First-principles data

SevenNet-l3i5 (machine-learned potential) gives trigonal HgZn5Se4Te2 [P31m, #157] a lowest optical phonon at the zone centre (negative if imaginary) of 37.59 cm⁻¹.

DFT-HSE06 gives TiV2Co [Immm] a lowest optical phonon at the zone centre (negative if imaginary) of 189.2 cm⁻¹.

DFT-PBEsol predicts that monoclinic K3Rb3H4Br2 [C2, #5] has a lowest optical phonon at the zone centre (negative if imaginary) of 18.17 cm⁻¹, a mean electronic relative permittivity of 2.772 and a long-wavelength refractive index (mean over directions) of 1.665.

PET-OMAD-S (machine-learned potential) gives tetragonal intermetallic Hf2RePt [P4/mmm, #123] a lowest optical phonon at the zone centre (negative if imaginary) of 94.92 cm⁻¹.

PET-OMat-S (machine-learned potential) gives orthorhombic MoCu2B4 (molybdenum copper boride) [Immm, #71] a lowest optical phonon at the zone centre (negative if imaginary) of 71.99 cm⁻¹.

DFT-PBEsol predicts that tetragonal SrVAlS4 (strontium vanadium aluminum sulfide) [P4/nbm, #125] has a lowest optical phonon at the zone centre (negative if imaginary) of 53.33 cm⁻¹.

PET-OMat-S (machine-learned potential) gives tetragonal intermetallic Ta7Fe [I4/mmm, #139] a lowest optical phonon at the zone centre (negative if imaginary) of 92.42 cm⁻¹.

MACE-MPA-0 (machine-learned potential) gives monoclinic intermetallic Co4Ni3Ag [P2/m, #10] a lowest optical phonon at the zone centre (negative if imaginary) of 73.20 cm⁻¹.